Calculations on Ga2BP3 (I-4m2) with TASK yield an effective mass of electrons of 0.33 m_0.